compound & symmetry & case & method & remark & result \\
\hline
SbO5P & C2/c, #15 & - & DD-RSH-CAM & - & calculated E_g (DD-RSH-CAM) 7.26 eV \\
BiSbBr6 & R3, #146 & - & optB86b-vdW & - & theoretical density 4.90 g cm⁻³; formation energy with respect to competing phases 0 meV/atom \\
gallium-doped germanium with a dopant concentration of 10^20.35 cm⁻³, grown at 900 °C under a hydrogen partial pressure of 10^−2.5 bar & - & - & r²SCAN & in holes, at the solubility limit & log10 of the doping limit in cm⁻³ 20.94 \\
Cu2TlICl2 & P21/m, #11 & substitutional S impurity at the Cl site & r²SCAN+rVV10, against HSE06's band edges & - & ionization energy of the deepest defect level, measured from the nearer band edge 1.07 eV; dopant acceptor ionization energy E_A − E_V 1.07 eV \\
ReMoAlO8 & P-1, #2 & - & r²SCAN & - & volume per atom 14 Å3/atom \\
PbCl2F2 & I4/mmm & - & HSE & - & calculated smallest direct gap 2.86 eV \\
AuThLa & Pnma, #62 & - & r²SCAN+rVV10 & - & ΔH_f -0.5 eV atom⁻¹ \\
AlN: AlN with 1 C, 1 Si and 2 H added, and 1 Al and 1 N removed, structure cc6be1 & - & - & r²SCAN & - & energy change from the start -1.16 eV \\